DFT results

ScVRh4Ga2 in P4/mmm by DFT-r2SCAN => ħω_p (intraband, unscreened) 3.01 eV, smallest eigenvalue of the unscreened plasma frequency tensor 2.93 eV, energy of the lowest plasmon mode 14.49 eV, solar absorptivity of the opaque material 48 %, daylight transmittance of a 10 nm film 27 %, bandwidth of hyperbolic dispersion 0.00 eV